Relaxed structures from a DFT study of S on C's site at the 30° Shockley partial in C (Fd-3m)

They can include metastable forms and reference structures, such as a clean host or a free molecule. Learned potentials proposed many of the starting structures, and made any amorphous part.

The defect in the perfect supercell (C575S, charge -1, net moment 1 μB), relaxed in r2SCAN:
576
Lattice="13.0796 -12.3316 0 13.0796 12.3316 0 0 0 10.0687" pbc="T T T"
C 14.53 -10.278 -0.001
C 14.532 -8.736 0
C 15.985 -8.224 0.002
C 15.987 -6.682 0.003
C 13.081 -6.165 -0.001
C 17.439 -6.169 0.007
C 13.081 -4.625 0
C 17.428 -4.622 0.011
C 5.811 -4.109 -0.001
C 10.173 -4.111 -0.001
C 14.533 -4.111 0
C 18.88 -4.111 0.007
C 5.811 -2.569 0
C 10.173 -2.572 0.001
C 2.901 -2.056 -0.001
C 7.265 -2.057 0.001
C 11.627 -2.059 0.001
C 2.902 -0.516 -0.001
C 7.265 -0.518 0.003
C 11.628 -0.52 0.002
C 4.356 -0.003 0.001
C 8.72 -0.007 0.004
C 13.081 -0.005 0.001
C 4.357 1.536 0.003
C 8.721 1.531 0.007
C 13.082 1.535 0.003
C 5.811 2.046 0.005
C 10.178 2.039 0.008
C 14.533 2.054 0
C 5.812 3.583 0.008
C 10.182 3.572 0.016
C 14.534 3.595 0.002
C 7.266 4.088 0.015
C 11.633 4.094 0.011
C 15.985 4.113 -0.001
C 7.275 5.617 0.027
C 11.635 5.633 0.015
C 15.986 5.654 0
C 13.083 6.157 0.007
C 13.081 7.7 0.006
C 17.438 7.71 -0.001
C 10.199 8.157 0.045
C 14.531 8.218 0.002
C 14.527 9.76 -0.001
C 8.763 6.044 0.078
C 8.83 7.478 0.185
C 21.084 -2.59 1.209
C 18.167 -2.05 1.245
C 22.518 -2.065 1.24
C 18.164 -0.505 1.249
C 22.519 -0.514 1.242
C 19.612 0.025 1.247
C 23.972 -0.001 1.248
C 12.35 -10.276 1.254
C 12.352 -8.734 1.256
C 16.712 -8.74 1.262
C 9.446 -8.215 1.254
C 13.806 -8.222 1.258
C 9.446 -6.676 1.256
C 13.807 -6.68 1.259
C 18.168 -6.689 1.266
C 6.538 -6.161 1.256
C 10.9 -6.164 1.257
C 15.26 -6.167 1.26
C 6.538 -4.622 1.257
C 10.9 -4.624 1.258
C 15.257 -4.625 1.261
C 19.632 -4.646 1.262
C 21.099 -4.173 1.3
C 7.992 -4.109 1.258
C 12.354 -4.112 1.258
C 16.707 -4.111 1.262
C 3.63 -2.569 1.258
C 7.992 -2.571 1.259
C 12.354 -2.572 1.259
C 16.713 -2.567 1.253
C 5.083 -2.056 1.259
C 9.446 -2.059 1.26
C 13.807 -2.057 1.257
C 0.721 -0.516 1.255
C 5.083 -0.517 1.26
C 9.447 -0.52 1.262
C 13.807 -0.517 1.258
C 2.175 -0.002 1.257
C 6.538 -0.006 1.262
C 10.902 -0.009 1.263
C 15.259 0 1.256
C 2.177 1.539 1.258
C 6.539 1.532 1.265
C 10.904 1.527 1.267
C 15.259 1.542 1.257
C 23.976 1.544 1.251
C 19.613 1.559 1.253
C 7.994 2.04 1.269
C 12.357 2.045 1.264
C 3.631 2.051 1.261
C 16.711 2.06 1.254
C 21.069 2.068 1.25
C 7.998 3.573 1.276
C 12.358 3.584 1.268
C 16.712 3.601 1.256
C 21.071 3.606 1.253
C 5.086 4.103 1.265
C 9.466 4.057 1.297
C 13.809 4.105 1.263
C 18.164 4.119 1.254
C 9.475 5.564 1.312
C 13.81 5.647 1.264
C 18.164 5.658 1.256
C 6.546 6.146 1.271
C 10.919 6.129 1.288
C 15.26 6.165 1.26
C 10.933 7.68 1.29
C 15.26 7.707 1.26
C 12.365 8.209 1.273
C 16.711 8.222 1.258
C 12.344 9.755 1.255
C 13.799 10.273 1.256
C 13.077 -10.791 2.514
C 14.53 -10.278 2.516
C 10.172 -8.731 2.512
C 14.532 -8.736 2.517
C 11.626 -8.219 2.514
C 15.986 -8.224 2.519
C 7.265 -6.673 2.513
C 11.627 -6.679 2.515
C 15.987 -6.682 2.519
C 8.719 -6.162 2.514
C 13.08 -6.166 2.517
C 17.442 -6.17 2.521
C 8.719 -4.623 2.516
C 13.079 -4.625 2.517
C 17.442 -4.627 2.517
C 5.812 -4.108 2.516
C 10.173 -4.111 2.517
C 14.532 -4.112 2.517
C 18.899 -4.118 2.515
C 5.811 -2.569 2.517
C 10.173 -2.572 2.518
C 14.534 -2.57 2.515
C 18.896 -2.572 2.502
C 23.248 -2.578 2.507
C 2.903 -2.056 2.517
C 7.265 -2.057 2.518
C 11.627 -2.06 2.518
C 15.987 -2.054 2.512
C 20.348 -2.063 2.488
C 2.903 -0.515 2.517
C 7.265 -0.519 2.521
C 11.628 -0.522 2.52
C 15.985 -0.512 2.513
C 20.344 -0.511 2.496
C 24.7 -0.516 2.509
C 4.357 -0.002 2.518
C 8.72 -0.009 2.523
C 13.081 -0.006 2.518
C 17.437 0.005 2.508
C 21.796 0.002 2.501
C 26.154 -0.002 2.513
C 4.358 1.538 2.52
C 8.722 1.527 2.527
C 13.082 1.534 2.521
C 17.437 1.548 2.511
C 21.796 1.547 2.506
C 5.812 2.049 2.523
C 10.181 2.032 2.534
C 14.533 2.053 2.518
C 18.889 2.069 2.509
C 23.25 2.059 2.509
C 5.814 3.588 2.525
C 10.185 3.559 2.542
C 14.535 3.594 2.519
C 18.889 3.608 2.512
C 7.27 4.095 2.531
C 11.635 4.09 2.534
C 15.986 4.113 2.516
C 20.344 4.12 2.511
C 7.273 5.634 2.534
C 11.639 5.631 2.535
C 15.986 5.654 2.518
C 8.733 6.13 2.55
C 13.087 6.157 2.527
C 17.438 6.171 2.515
C 13.09 7.702 2.526
C 17.438 7.71 2.516
C 10.182 8.205 2.532
C 14.537 8.219 2.522
C 14.53 9.761 2.517
C 11.621 10.271 2.511
C 8.73 7.681 2.558
C 12.351 -10.275 3.771
C 12.352 -8.734 3.772
C 16.713 -8.737 3.779
C 9.445 -8.216 3.77
C 13.806 -8.221 3.775
C 9.446 -6.676 3.772
C 13.807 -6.68 3.775
C 18.168 -6.684 3.782
C 6.538 -6.159 3.772
C 10.9 -6.165 3.773
C 15.261 -6.167 3.776
C 6.538 -4.621 3.774
C 10.899 -4.625 3.775
C 15.261 -4.625 3.775
C 19.623 -4.629 3.781
C 7.992 -4.109 3.775
C 12.352 -4.112 3.775
C 16.715 -4.111 3.774
C 21.078 -4.119 3.788
C 3.631 -2.568 3.776
C 7.992 -2.571 3.777
C 12.353 -2.573 3.775
C 16.714 -2.568 3.769
C 21.072 -2.569 3.757
C 5.084 -2.055 3.776
C 9.446 -2.059 3.778
C 13.806 -2.058 3.774
C 18.167 -2.054 3.763
C 22.524 -2.057 3.763
C 0.723 -0.514 3.773
C 5.084 -0.516 3.777
C 9.447 -0.521 3.78
C 13.806 -0.517 3.775
C 18.165 -0.509 3.763
C 22.522 -0.511 3.761
C 2.177 -0.001 3.775
C 6.538 -0.004 3.779
C 10.903 -0.011 3.782
C 15.258 0 3.772
C 19.617 0.008 3.756
C 23.976 0.001 3.767
C 2.178 1.54 3.775
C 6.539 1.536 3.782
C 10.905 1.524 3.786
C 15.259 1.542 3.773
C 23.977 1.544 3.768
C 19.616 1.554 3.761
C 7.995 2.045 3.785
C 12.357 2.044 3.783
C 3.632 2.053 3.778
C 16.71 2.061 3.769
C 21.07 2.065 3.763
C 7.997 3.584 3.789
C 12.359 3.584 3.786
C 16.711 3.602 3.772
C 21.071 3.605 3.767
C 5.088 4.106 3.782
C 9.454 4.089 3.795
C 13.81 4.105 3.781
C 18.163 4.123 3.769
C 9.453 5.631 3.8
C 13.811 5.648 3.782
C 18.164 5.66 3.772
C 6.544 6.159 3.786
C 10.906 6.153 3.79
C 15.262 6.166 3.778
C 10.905 7.7 3.787
C 15.263 7.708 3.778
C 12.358 8.217 3.782
C 16.713 8.223 3.776
C 12.351 9.761 3.774
C 13.803 10.275 3.774
C 13.076 -12.33 5.03
C 13.078 -10.789 5.031
C 14.531 -10.276 5.033
C 10.172 -8.729 5.028
C 14.533 -8.735 5.034
C 11.626 -8.218 5.03
C 15.987 -8.222 5.036
C 7.265 -6.672 5.029
C 11.627 -6.678 5.032
C 15.988 -6.68 5.036
C 8.719 -6.161 5.031
C 13.08 -6.166 5.033
C 17.442 -6.167 5.039
C 8.719 -4.623 5.033
C 13.079 -4.625 5.033
C 17.44 -4.623 5.035
C 5.812 -4.108 5.034
C 10.173 -4.111 5.034
C 14.532 -4.111 5.032
C 18.895 -4.108 5.037
C 5.811 -2.569 5.035
C 10.173 -2.572 5.035
C 14.532 -2.57 5.031
C 18.891 -2.563 5.023
C 23.25 -2.565 5.027
C 2.904 -2.055 5.034
C 7.265 -2.057 5.036
C 11.627 -2.06 5.035
C 15.983 -2.054 5.027
C 20.344 -2.043 5.01
C 2.904 -0.514 5.034
C 7.266 -0.517 5.038
C 11.628 -0.522 5.038
C 15.984 -0.511 5.027
C 20.34 -0.494 5.011
C 24.703 -0.511 5.027
C 4.358 -0.001 5.036
C 8.72 -0.006 5.039
C 13.081 -0.006 5.036
C 17.434 0.009 5.021
C 21.795 0.013 5.017
C 4.359 1.54 5.037
C 8.721 1.532 5.042
C 13.082 1.534 5.038
C 17.435 1.552 5.023
C 21.796 1.554 5.02
C 10.177 2.042 5.044
C 5.813 2.052 5.04
C 14.533 2.054 5.034
C 18.886 2.078 5.017
C 23.251 2.062 5.025
C 5.814 3.593 5.041
C 10.178 3.58 5.047
C 14.535 3.595 5.036
C 18.888 3.612 5.022
C 7.269 4.104 5.045
C 11.631 4.1 5.044
C 15.986 4.114 5.033
C 20.343 4.122 5.025
C 7.27 5.647 5.047
C 11.631 5.644 5.045
C 15.987 5.655 5.035
C 13.084 6.162 5.04
C 17.438 6.171 5.033
C 8.721 7.71 5.044
C 13.086 7.706 5.038
C 17.439 7.711 5.034
C 10.178 8.221 5.041
C 14.535 8.221 5.036
C 14.53 9.763 5.034
C 11.623 10.278 5.03
C 8.725 6.158 5.052
C 12.352 -10.272 6.288
C 12.353 -8.732 6.29
C 16.714 -8.736 6.296
C 9.446 -8.212 6.286
C 13.807 -8.22 6.292
C 9.447 -6.674 6.289
C 13.808 -6.679 6.292
C 18.168 -6.68 6.299
C 6.538 -6.16 6.29
C 10.9 -6.163 6.29
C 15.26 -6.166 6.293
C 6.539 -4.621 6.292
C 10.9 -4.624 6.292
C 15.258 -4.623 6.29
C 19.623 -4.622 6.302
C 7.992 -4.109 6.292
C 12.354 -4.112 6.292
C 16.707 -4.107 6.289
C 21.074 -4.102 6.295
C 3.63 -2.568 6.293
C 7.992 -2.57 6.294
C 12.354 -2.572 6.293
C 16.707 -2.563 6.284
C 21.065 -2.536 6.268
C 5.084 -2.055 6.294
C 9.446 -2.059 6.294
C 13.806 -2.057 6.291
C 18.155 -2.041 6.277
C 22.52 -2.039 6.278
C 0.724 -0.513 6.29
C 5.084 -0.515 6.295
C 9.447 -0.52 6.296
C 13.807 -0.517 6.292
C 18.157 -0.494 6.275
C 22.52 -0.495 6.276
C 2.177 0 6.292
C 6.538 -0.003 6.296
C 10.902 -0.008 6.297
C 15.258 0.001 6.289
C 23.976 0.009 6.283
C 19.602 0.054 6.256
C 2.179 1.541 6.293
C 6.54 1.537 6.298
C 10.903 1.53 6.299
C 15.259 1.543 6.29
C 23.978 1.549 6.285
C 19.607 1.577 6.266
C 7.994 2.049 6.301
C 12.355 2.048 6.297
C 3.632 2.054 6.295
C 16.71 2.063 6.286
C 21.067 2.078 6.276
C 7.996 3.59 6.303
C 12.356 3.588 6.299
C 16.711 3.603 6.289
C 21.07 3.611 6.282
C 5.088 4.109 6.299
C 9.452 4.097 6.304
C 13.808 4.107 6.296
C 18.163 4.122 6.286
C 9.454 5.638 6.309
C 13.808 5.649 6.297
C 18.164 5.659 6.289
C 6.544 6.167 6.305
C 10.907 6.159 6.303
C 15.26 6.167 6.294
C 10.917 7.707 6.294
C 15.259 7.708 6.295
C 12.36 8.219 6.293
C 16.711 8.223 6.293
C 12.349 9.764 6.291
C 13.802 10.277 6.292
C 13.076 -12.329 7.547
C 13.078 -10.787 7.548
C 10.174 -8.725 7.545
C 11.627 -8.216 7.548
C 7.265 -6.673 7.547
C 11.628 -6.677 7.549
C 8.72 -6.161 7.548
C 17.433 -4.616 7.547
C 18.883 -4.102 7.55
C 14.532 -2.569 7.549
C 23.237 -2.553 7.539
C 18.878 -2.535 7.53
C 15.983 -2.052 7.546
C 20.303 -1.934 7.474
C 15.984 -0.509 7.546
C 24.702 -0.506 7.545
C 20.314 -0.431 7.492
C 17.434 0.013 7.54
C 21.791 0.042 7.524
C 17.435 1.554 7.542
C 21.796 1.568 7.533
C 18.885 2.078 7.537
C 23.252 2.07 7.542
C 18.888 3.611 7.543
C 15.985 4.113 7.55
C 20.344 4.121 7.544
C 17.438 6.17 7.55
C 8.771 7.683 7.497
C 11.617 10.281 7.546
C 14.531 -10.276 7.55
C 14.533 -8.734 7.551
C 15.986 -8.222 7.553
C 15.988 -6.68 7.553
C 13.081 -6.165 7.551
C 17.441 -6.165 7.556
C 8.72 -4.623 7.55
C 13.081 -4.625 7.551
C 5.812 -4.108 7.551
C 10.173 -4.111 7.551
C 14.532 -4.11 7.55
C 5.811 -2.569 7.552
C 10.173 -2.572 7.552
C 2.902 -2.056 7.552
C 7.265 -2.057 7.553
C 11.627 -2.059 7.552
C 2.903 -0.515 7.551
C 7.265 -0.517 7.554
C 11.628 -0.52 7.554
C 4.357 -0.002 7.553
C 8.72 -0.006 7.555
C 13.081 -0.004 7.552
C 4.358 1.539 7.554
C 8.721 1.533 7.558
C 13.081 1.536 7.554
C 10.177 2.043 7.557
C 5.813 2.052 7.556
C 14.533 2.054 7.551
C 5.814 3.593 7.559
C 10.178 3.58 7.561
C 14.534 3.595 7.553
C 7.27 4.107 7.563
C 11.631 4.1 7.558
C 11.631 5.641 7.561
C 7.27 5.654 7.564
C 15.986 5.654 7.552
C 8.728 6.153 7.566
C 13.081 6.161 7.557
C 13.079 7.703 7.556
C 17.438 7.71 7.551
C 10.188 8.221 7.551
C 14.531 8.22 7.554
C 14.528 9.762 7.551
C 21.002 -2.29 8.681
C 12.354 -10.268 8.806
C 12.355 -8.73 8.807
C 16.711 -8.741 8.813
C 9.446 -8.213 8.805
C 13.808 -8.219 8.809
C 9.447 -6.675 8.807
C 13.808 -6.678 8.81
C 18.166 -6.691 8.82
C 6.538 -6.161 8.807
C 10.901 -6.163 8.808
C 15.261 -6.165 8.811
C 19.522 -4.654 8.818
C 6.539 -4.622 8.809
C 10.9 -4.624 8.809
C 15.26 -4.623 8.81
C 7.992 -4.109 8.809
C 12.354 -4.112 8.809
C 16.71 -4.106 8.811
C 3.63 -2.569 8.81
C 7.992 -2.57 8.811
C 12.354 -2.572 8.81
C 16.709 -2.562 8.804
C 5.084 -2.056 8.81
C 9.446 -2.058 8.811
C 13.807 -2.057 8.809
C 18.159 -2.038 8.795
C 22.504 -1.985 8.771
C 0.72 -0.516 8.807
C 5.084 -0.516 8.811
C 9.447 -0.52 8.813
C 13.807 -0.516 8.809
C 18.159 -0.494 8.796
C 22.531 -0.463 8.789
C 2.175 -0.002 8.809
C 6.538 -0.004 8.813
C 10.902 -0.008 8.813
C 15.259 0.001 8.807
C 19.605 0.043 8.786
C 23.979 0.023 8.799
C 2.177 1.539 8.81
C 6.539 1.535 8.815
C 10.903 1.53 8.816
C 15.259 1.543 8.808
C 19.61 1.568 8.796
C 23.982 1.556 8.802
C 7.994 2.046 8.817
C 12.356 2.047 8.814
C 3.63 2.051 8.812
C 16.71 2.062 8.805
C 21.069 2.073 8.798
C 7.996 3.585 8.82
C 12.357 3.587 8.816
C 16.711 3.602 8.807
C 21.071 3.608 8.803
C 5.084 4.101 8.817
C 9.456 4.087 8.821
C 13.808 4.106 8.813
C 18.163 4.12 8.805
C 9.463 5.615 8.836
C 13.808 5.648 8.815
C 18.164 5.658 8.808
C 10.907 6.145 8.824
C 6.537 6.155 8.823
C 15.259 6.166 8.811
C 10.9 7.684 8.826
C 15.258 7.707 8.811
C 12.349 8.212 8.816
C 16.711 8.222 8.81
C 12.341 9.758 8.808
C 13.797 10.273 8.809
S 21.185 -3.957 8.996
C 18.892 -2.553 10.046
C 20.325 -1.986 10.026
C 13.076 -10.79 10.065
C 10.173 -8.728 10.064
C 11.627 -8.217 10.066
C 7.265 -6.674 10.065
C 11.627 -6.677 10.067
C 8.719 -6.162 10.066
C 8.72 -4.623 10.067
C 14.533 -2.569 10.067
C 23.209 -2.591 10.054
C 15.985 -2.053 10.064
C 15.985 -0.51 10.064
C 20.329 -0.463 10.058
C 24.695 -0.516 10.06
C 17.436 0.009 10.06
C 21.794 0.025 10.054
C 26.152 -0.003 10.064
C 17.436 1.55 10.063
C 21.797 1.558 10.059
C 18.887 2.071 10.061
C 23.252 2.066 10.061
C 18.889 3.608 10.064
C 20.344 4.12 10.063
C 17.438 6.17 10.067
C 11.607 10.266 10.06
